Calculated properties

F at the Σ13 (31-40)[0001] STGB in hcp Ru, one solute per 0.83 nm² of GB, occupying the Ru site that is most compressed
functional: r2SCAN
remark: this method missed its lab check
E_seg relative to a substitutional site in bulk Ru (negative if bound): -1.55 eV